Computed values

formula & case & functional & remark & result \\
\hline
WF + F⁻ channel of DEA to gaseous WF2 & - & r²SCAN-D4//ωB97X-D3(BJ) & not checked against measurements; a ground state's spin is unsure & thermochemical threshold at 0 K 2.74 eV \\
α-quartz SiO2(0001) with 9.7 geminal silanols per nm² & etch step (*O)2Si(OH)2 + H2O(g) + NH3(g) → (*O)Si(OH)3 + *OH + NH3(g) (H2O breaking the Si-O back bond, with NH3 as the proton's relay), 1.44 nm² cell & RPBE//r²SCAN+rVV10 & not checked against measurements; a better way to the gas may need less & desorption energy of the gas-phase product -0.12 eV \\